DFT results

compound; case; method; remark; result
OH/H-terminated Si(100)-(2×1) (one of each per dimer, all OH on the same side of the dimer row); "C atom (in a molecule with no bond to the surface; bonded to 3 H and C) of intact adsorbed SiMe3(OEt), coverage 0.85 per nm²"; r2SCAN+rVV10; the surface is metastable, as it has a lower form; "interatomic distance between bonded C and H atoms 1.09 Å; bond distance R(C–C) 1.51 Å; height z (z = 0 at the top heavy atom of the adsorbate-free surface) 2.7 Å"
amorphous Si3N4 with 4.3 NH2 and 4.3 NH per nm²; "C atom (in C11H20O2; bonded to H and 2 C) of reacted 2,2,6,6-tetramethyl-3,5-heptanedione (enol) (inserted into a surface Si-N bond), coverage 0.43 per nm²"; r2SCAN+rVV10; "one small patch, and a learned potential made the glass; the surface is metastable, as it has a lower form; other products may be lower"; "interatomic distance between bonded C and H atoms 1.08 Å; shortest C-C bond distance 1.34 Å; length of the longest carbon–carbon bond 1.51 Å; height z (z = 0 at the top heavy atom of the adsorbate-free surface) 1.2 Å"
α-cristobalite SiO2(101) with 4.9 F per nm²; "C atom (in C9H17N2Zr; bonded to H, 2 C and Zr; one of 5 alike) of reacted ZrCp(NMe2)3 (split into C9H17FN2Zr (with F from the slab, with no bond to the surface) and C2H6N (on Si)), coverage 0.61 per nm²"; r2SCAN+rVV10; other products may be lower; "interatomic distance between bonded C and H atoms 1.08 Å; bond distance R(C–C) 1.42 Å; interatomic distance between bonded C and Zr atoms 2.51 Å; height z (z = 0 at the top heavy atom of the adsorbate-free surface) 3.0 Å"
bare W(110); "C atom (bonded to H, 2 C and Ru; one of 2 alike) of intact adsorbed tricarbonyl(1,3-cyclohexadiene)ruthenium, coverage 0.88 per nm²"; r2SCAN+rVV10; partly dissociated, with a bond stretched by over 18%; "interatomic distance between bonded C and H atoms 1.08 Å; shortest C-C bond distance 1.39 Å; length of the longest carbon–carbon bond 1.51 Å; interatomic distance between bonded C and Ru atoms 2.38 Å; height z (z = 0 at the top heavy atom of the adsorbate-free surface) 3.8 Å"